When Ga2AlPAs2 [P3m1] is calculated with DFT-PBEsol (remark: doubtful), the static permittivity is 13.6. When monoclinic ordered Ge0.5SiSn0.5C [No. 8] is calculated with PET-OMAD-S (machine-learned potential), the volume is 15.0 Å³ per atom. We ran DFT-PBEsol on the (010) surface of GeSiP2 [Cm] (3.5 Å film) and found that its ionization potential is 5.04 eV. We ran DFT-PBEsol on In substituting for Sn (next to 6 Ag and 3 Sc) in ScAgSn [P31m] (1 in 9) and found that its substitution energy is 0.38 eV. When a neutral vacancy on the Se sublattice (V_{Se}) in rhombohedral ordered ZnSe0.5Te0.5 [No. 160] (pure-element reservoirs, 28-atom supercell) is calculated with DFT-PBEsol, the defect formation energy is 3.28 eV. When a sheet of Si3H [P-3m1] (1 layer) is calculated with WC (remark: doubtful: it includes the strain energy of another functional's geometry), the energy of formation is 0.03 eV per atom. We ran DFT-PBEsol on the (010) surface of TiPdSi2 [Pmc21] (14.3 Å film) and found that its surface energy is 1.57 J/m². When neutral interstitial Sb (Sb_{i}) in rhombohedral Sb (pure-element reservoirs, 32-atom supercell) is calculated with vdW-DF (remark: doubtful: it includes the strain energy of another functional's geometry), the defect formation energy is 4.61 eV. When the (010) facet of orthorhombic W5Mo [No. 65] (6.8 Å thick layer) is calculated with DFT (LDA), the density of states within about 0.2 eV of the Fermi level is 0.959 states/eV per atom. We ran PBE+D3(BJ) on monoclinic PtSSe [No. 11] and found that its lattice constant a is 4.767 Å, its lattice constant b is 3.676 Å and its lattice constant c is 6.361 Å. We ran DFT-r2SCAN on the (110) facet of antifluorite Na2Se (14.5 Å thick layer) and found that its ionization potential is 4.80 eV. We ran DFT-r2SCAN on Mg substituting for Na (Mg_{Na}) in rhombohedral NaCrSe2 [No. 166] (site fraction 1/7) and found that its substitution energy is 0.68 eV. When Ge substituting for As (site 1 of 3) in In2Al3As5 [Imm2] (10% Ge) is calculated with DFT-PBEsol, the lattice constant a is 4.044 Å, the lattice constant b is 20.75 Å, the lattice constant c is 5.935 Å, the mean distance from the doped site to its 4 nearest neighbours is 2.537 Å and the change in volume per atom is 0.220 %. When a neutral vacancy on the I sublattice (V_{I}) (site 1 of 2) in orthorhombic Sb2SSeI2 [No. 31] (pure-element reservoirs, 24-atom supercell) is calculated with PBE+D3(BJ), the defect formation energy is 2.26 eV. We ran DFT-PBEsol on a neutral vacancy on the Se sublattice (V_{Se}) in orthorhombic Pb3S2Se [No. 71] (30-atom supercell) and found that its mean outward shift of the defect site's first shell of neighbours is -0.084 Å and its largest shift of a host atom is 0.158 Å. We ran DFT (LDA) on a neutral S-on-Ag antisite in AgCuS [Cmcm] (24-atom cell, from the pure elements) (remark: doubtful: it includes the strain energy of another functional's geometry) and found that its defect formation energy is 0.46 eV.